Simulation summary

formula & system & method & remark & result \\
\hline
O vacancy near the interface of amorphous Al2O3 on bixbyite In2O3(001) & 2.4 Å into the bixbyite In2O3 from interface 1 & HSE06 & one site in one model; one charge is only metastable; this method missed its lab check & EV-referenced ε(+2/+1) of bixbyite In2O3 2.86 eV; EV-referenced ε(+2/0) of bixbyite In2O3 2.77 eV; EV-referenced ε(+1/0) of bixbyite In2O3 2.68 eV \\
amorphous In-Ga-O with In:Ga = 1:2 & Ga atom (bonded to 4 O; 3.28 Å from the defect) at interstitial H (charge -1; as a hydroxyl; nearest metals Ga at 2.3 Å, Ga at 2.6 Å, Ga at 2.7 Å, In at 2.8 Å and Ga at 3.1 Å) & LAK on r²SCAN geometries & such values missed their lab check; a learned potential made the glass; metals trap two of the electrons, and in HSE06 such forms are almost never as stable as charge +1; includes a lasting rearrangement of the glass & ⁷¹Ga quadrupole coupling C_Q (eQV_zz/h) 19.0 MHz \\